Calculated properties

V_Li⁰ in Ni2LiIO6 (R3) (pure-element reservoirs, 40-atom supercell) was studied in HSE06 (remark: doubtful: it includes the strain energy of another functional's geometry), where its defect formation enthalpy ΔH_f equals 5.48 eV.